Compound; Space group; Functional; Remark; Bulk over shear modulus; Longitudinal sound speed [km/s]; Transverse sound speed [km/s]; Mean sound speed [km/s]; Debye temperature [K]; Minimum lattice thermal conductivity [W/(m K)]
B5KO9Sr; P2_1/c; r2SCAN meta-GGA; -; 1.88; 5.38; 3.00; 3.34; 437; 1.2
MnO4Rh; P2_1/c; r2SCAN+U; -; 2.20; 7.80; 4.15; 4.63; 644; 2.0
AgNSr6; C2/m; r2SCAN+rVV10; metallic, and in good metals electrons carry most of the heat; 1.85; 3.06; 1.72; 1.91; 167; 0.31
Ga2MgN4Sn; I-42m; r2SCAN meta-GGA; -; 1.94; 7.02; 3.88; 4.32; 553; 1.5
YB5O9 (yttrium pentaborate); P2_1/c; r2SCAN meta-GGA; -; 1.59; 7.08; 4.14; 4.59; 652; 1.9
La2MoO12Te3; Pnma; r2SCAN meta-GGA; -; 2.22; 3.97; 2.11; 2.35; 276; 0.71
Ti5SbP2; I4/mcm; r2SCAN meta-GGA; metallic, and in good metals electrons carry most of the heat; 1.47; 7.04; 4.21; 4.66; 553; 1.4
CsIO3; Pmn21; r2SCAN meta-GGA; -; 1.58; 2.93; 1.71; 1.90; 206; 0.47
AlMnO5Sr2; Ima2; r2SCAN+U; -; 2.03; 6.73; 3.67; 4.09; 517; 1.4
Ag2Se3TeY2; Cm; r2SCAN+rVV10; -; 2.12; 3.89; 2.09; 2.33; 236; 0.52
CsBiF6; R-3; r2SCAN meta-GGA; -; 2.11; 2.14; 1.15; 1.29; 144; 0.35
AuGa4NiY2; Amm2; r2SCAN meta-GGA; metallic, and in good metals electrons carry most of the heat; 1.70; 4.75; 2.73; 3.03; 344; 0.83
CaPt2Y; Pmn2_1; r2SCAN meta-GGA; metallic, and in good metals electrons carry most of the heat; 2.53; 3.70; 1.88; 2.11; 222; 0.52
Mn3Co2; R-3m; r2SCAN meta-GGA; metallic, and in good metals electrons carry most of the heat; 1.55; 5.48; 3.23; 3.58; 461; 1.2
Mg6PdSn; P4/mmm; r2SCAN meta-GGA; metallic, and in good metals electrons carry most of the heat; 2.12; 4.87; 2.62; 2.92; 320; 0.76
SrCa2SnSe4; P2/m; r2SCAN+rVV10; -; 1.65; 4.55; 2.63; 2.92; 288; 0.60
Ba2BiInO; P2_1/m; r2SCAN+rVV10; -; 1.92; 3.05; 1.69; 1.89; 175; 0.35
B2RhRuY; I-4m2; r2SCAN meta-GGA; metallic, and in good metals electrons carry most of the heat; 1.55; 5.70; 3.36; 3.72; 458; 1.2
PtSb2Y5; Pnma; r2SCAN+rVV10; metallic, and in good metals electrons carry most of the heat; 1.81; 4.21; 2.38; 2.64; 262; 0.55
Mn2GeSe4; I-42m; r2SCAN+rVV10; -; 2.43; 3.32; 1.71; 1.92; 193; 0.43
HfCuSi; I4/mmm; r2SCAN meta-GGA; metallic, and in good metals electrons carry most of the heat; 1.56; 5.48; 3.22; 3.57; 430; 1.1
NaBiF6 (sodium hexafluorobismuthate); R-3; r2SCAN meta-GGA; -; 1.22; 2.27; 1.42; 1.56; 186; 0.45
Ca2Pd2Al; Immm; r2SCAN meta-GGA; metallic, and in good metals electrons carry most of the heat; 2.21; 4.67; 2.48; 2.77; 296; 0.69
AgMgPt2; P4/mmm; r2SCAN meta-GGA; metallic, and in good metals electrons carry most of the heat; 2.53; 4.22; 2.15; 2.41; 286; 0.75
CsTe3TmZn; Cmcm; r2SCAN+rVV10; -; 1.52; 2.74; 1.62; 1.80; 164; 0.31
Ag3Mg2Sc; P4/mmm; r2SCAN meta-GGA; metallic, and in good metals electrons carry most of the heat; 3.10; 4.12; 1.96; 2.20; 247; 0.63
Nb5Ta6Ti; Immm; r2SCAN meta-GGA; metallic, and in good metals electrons carry most of the heat; 3.66; 4.50; 2.01; 2.27; 258; 0.69
Sr8Mn2FeN8; C2/m; r2SCAN meta-GGA; metallic, and in good metals electrons carry most of the heat; 1.84; 5.01; 2.81; 3.13; 349; 0.83
CsTi3Si2O(PO4)6; C2/c; r2SCAN+U; -; 1.54; 5.81; 3.42; 3.79; 469; 1.2
Gd2SiO5; P21/c; r2SCAN meta-GGA; -; 2.38; 5.62; 2.92; 3.27; 414; 1.2
Ba2Cu3O5; Immm; r2SCAN meta-GGA; metallic, and in good metals electrons carry most of the heat; 2.23; 5.22; 2.77; 3.09; 384; 1.0
ZnRu2O6; P321; r2SCAN meta-GGA; -; 2.05; 7.53; 4.10; 4.57; 627; 1.9